## amorphous In-Zn-O with In:Zn = 2:1, O atom (neighbours In at 2.02 Å (which has 5 O), In at 2.11 Å (6 O), In at 2.12 Å (6 O); 2.58 Å from the defect) at interstitial H (charge -1; as H on metal; nearest metals In at 1.8 Å, In at 2.1 Å, In at 2.4 Å, Zn at 3.0 Å and Zn at 3.1 Å)
r2SCAN ΔSCF results
remark: not checked against measurements; a learned potential made the glass; usually not the lowest form at this charge; without the cell's charged background, about 0.2 eV higher per unit of positive charge
ΔEB(O 1s) with respect to the pristine-film O average: -1.07 eV